Calculated properties

crystal & symmetry & theory & result \\
\hline
GdYH2I4 & P-6m2 & r2SCAN+rVV10 & conduction-band density-of-states effective mass 26 m_0; effective conduction band density of states (300 K) 3.3e+21 per cm³; ΔE to next CB (same spin) 0.00 eV; effective mass (holes) 1.2 m_0; hole DOS effective mass 2.0 m_0; Nv at 300 K 6.9e+19 per cm³ \\
Fe-Zn compound Fe5Zn4 & I4/mmm & r2SCAN & 450 nm reflectance 52 %; 550 nm reflectance 56 %; 633 nm reflectance 62 %; 650 nm reflectance 63 % \\